First-principles data

Crystal	Space group	Case	Functional	Remark	Result
two-atom system of uncharged He and Te in free space	-	lowest potential curve found, separated-atom asymptote set to zero	scalar-relativistic CCSD(T)	not checked against measurements	E<sub>int</sub> at R = 0.1 Å 6964.1 eV; E<sub>int</sub> at R = 0.125 Å 4812.2 eV; E<sub>int</sub> at R = 0.15 Å 3514.5 eV; E<sub>int</sub> at R = 0.2 Å 2099.3 eV; E<sub>int</sub> at R = 0.25 Å 1355.2 eV; E<sub>int</sub> at R = 0.3 Å 905.9 eV
Zn<sub>2</sub>SiO<sub>4</sub> (amorphous)	-	reaction Si-O + HF → Si-F + H-O of one molecule with one Si-O bond, at one 1.64 Å bond picked for a low transition state, with the attacked Si bonded to 4 O, and the leaving O to 1 Si and 2 Zn at angles of 108° and 125° to the bond, in the product	r²SCAN+rVV10	a learned potential made the glass; other bonds change too	atoms-in-molecules (AIM) charge on the Si undergoing attack 3.23 e; net atomic charge of the leaving O from Bader analysis -1.26 e; partial charge (Bader) on the molecule's F -0.87 e; q<sub>Bader</sub>(transferred H) 0.63 e
cubic Nb	Im-3m	Si<sub>Nb</sub>	r²SCAN	the same calculation in PBEsol missed its lab check	relaxation volume -5.9 Å3; dE_f/dε for biaxial strain in the (110) plane, tension positive 30 meV/%; dE_f/dε (uniaxial stress ∥ [100], tensile ε > 0) 19 meV/%
BPSG with an atomic ratio B:P:Si = 3:2:14 (modeled as Si<sub>28</sub>B<sub>6</sub>P<sub>4</sub>O<sub>75</sub>)	-	one Ar atom	r²SCAN+rVV10	not checked against measurements; the glass is a bond-switching model	binding energy at the deepest site in the host (free gas as zero, negative if bound, median across 5 cells) -0.25 eV; zero-point-corrected solution energy at the lowest-energy site (gas-phase reference, negative when bound, median over 5 cells) -0.24 eV
gaseous B(vinyl)Cl2	-	name: dichloro(vinyl)borane	binary-encounter-Bethe (BEB) theory on Hartree-Fock orbitals with an ωB97M-V threshold	not checked against measurements	k<sub>ion</sub> (Maxwellian electrons, k<sub>BT</sub> = 2 eV) 1.8e-16 m³/s; k<sub>ion</sub> (Maxwellian electrons, k<sub>BT</sub> = 3 eV) 1.8e-15 m³/s; k<sub>ion</sub> (Maxwellian electrons, k<sub>BT</sub> = 5 eV) 1.4e-14 m³/s; k<sub>ion</sub> (Maxwellian electrons, k<sub>BT</sub> = 10 eV) 7.9e-14 m³/s
overlayer of SiCl on Si-terminated CoSi<sub>2</sub>(111)	-	supercell area of 1.12 nm²	optB88-vdW//rev-vdW-DF2	not checked against measurements	adsorbate formation energy, averaged over all adsorbates at 0.9/nm², with respect to SiH<sub>4</sub>(g), HCl(g) and H<sub>2</sub>(g) -1.28 eV; adsorbate formation energy, averaged over all adsorbates at 5.4/nm², with respect to SiH<sub>4</sub>(g), HCl(g) and H<sub>2</sub>(g) -1.50 eV; adsorbate formation energy, averaged over all adsorbates at 8.1/nm², with respect to SiH<sub>4</sub>(g), HCl(g) and H<sub>2</sub>(g) -1.48 eV; adsorbate formation energy, averaged over all adsorbates at 9.9/nm², with respect to SiH<sub>4</sub>(g), HCl(g) and H<sub>2</sub>(g) -1.06 eV
c-In<sub>2</sub>O<sub>3</sub>	-	Cu<sub>In</sub>, In site with O coordination number 6 and average bond distance 2.19 Å, supercell moment 2 μB for charge 0, 1 μB for charge -1, metastable atomic arrangement for charge 0	DD-r²SCAN	the host also self-traps holes; such values missed their lab check	full width at half maximum of the emission band at 0 K for hole capture at charge -1 0.42 eV
the Σ25 (430)[001] symmetric tilt grain boundary in fcc Ag	-	-	PBEsol + Landauer transport	the same calculation in r2SCAN missed its lab check	area-specific resistance 0.0940 fΩ m²; R̄ 7.80 %; ballistic Landauer conductance per unit area 0.8295 ×10¹⁵ S/m²
MgO in the rock-salt structure with Be occupying 4 of the 16 Mg sites in the cell	-	single SQS, (001) film under -2% biaxial strain, space group P1	PBEsol	not checked against measurements	ΔE<sub>strain</sub> relative to the unstrained structure 11.9 meV per formula unit; average biaxial stress (+ tensile, − compressive) -5.4 GPa
4H-SiC	P6<sub>3</sub>mc	Cu<sub>Si</sub>, 4H polytype, charge -2, spin 1/2, on the hexagonal site of Si, about Cs symmetry, nucleus: C with 4 Si at 1.88 to 1.90 Å, 4.76 Å from the atom with the most spin, mean of 4 alike	HSE06	-	¹³C hyperfine tensor eigenvalue with the smallest absolute value 2.15 MHz; A(¹³C) principal value (second largest in magnitude) 2.30 MHz; ¹³C hyperfine tensor eigenvalue with the largest absolute value 4.82 MHz; core spin-polarisation contribution to the ¹³C Fermi contact term -0.73 MHz
hydroxylated monoclinic HfO<sub>2</sub>(001) surface (7.6 bridging OH/nm²)	-	surface O atom (bonded to 2 Hf, and to Hf of the adsorbate; 0.1 Å below the adsorbate-free surface's top heavy atom) beside reacted Hf(NMe2)4 (turned into C8H25HfN4 (with H from the slab, on Hf and O)), adsorbed at a surface density of 0.95 × 10¹⁴ per cm²	r²SCAN on r²SCAN+rVV10 geometries	other products may be lower	ground-state q<sub>Bader</sub>(O) -1.30 e; Bader charge of O with the core hole (hole charge included) -0.79 e
SiH<sub>2</sub>Cl<sub>2</sub> adsorbed on germanium (100)-(2×1) terminated with one Cl per dimer atom	-	associative (non-dissociative) adsorption at 0.78 nm⁻²	r²SCAN+rVV10	-	net Bader charge of the adsorbate -0.01 e; adsorption-induced vacuum level shift 0.25 eV
Si-I	-	Bi<sub>Si</sub>-C<sub>i</sub> pair, charge +1, Cs symmetry, local vibrational mode: the highest of 3	RPBE at r²SCAN's lattice	-	harmonic frequency calculated in the 64-atom host supercell with one k-point 1010 1/cm
indium gallium oxide (amorphous, 1 In per 1 Ga)	-	In atom (bonded to 6 O; to 7 O without the defect; 2.73 Å from the defect) at interstitial H (charge +1; as a hydroxyl; nearest metals Ga at 2.5 Å, Ga at 2.7 Å, In at 2.7 Å, In at 2.7 Å and Ga at 2.8 Å)	LAK on r²SCAN geometries	such values missed their lab check, which had only other elements; a learned potential made the glass	C_Q (e²qQ/h) of ¹¹⁵In -180 MHz
antipolar orthorhombic HfO<sub>2</sub> (space group Pbca) with substitutional silicon at 3.12% of cation sites and charge-uncompensated vacancies at 1.56% of O sites	-	stress-free, Hf<sub>31</sub>SiO<sub>63</sub> SQS supercell, one configuration	r²SCAN+rVV10	not checked against measurements	ΔE relative to the polar Pca2_1 phase -10.6 meV per formula unit
SiCl4 adsorbed on hydroxylated MgO(111), with 13.1 bridging OH per nm²	-	associative (non-dissociative) adsorption at 1.09 nm⁻²	r²SCAN+rVV10	a bond of the surface opens	d<sub>min</sub>(Si_ads-O_surf) 1.68 Å; shortest H···Cl hydrogen-bond distance (surface O-H donor) 2.26 Å; largest-magnitude change in Si-Cl bond length on adsorption (signed) 0.269 Å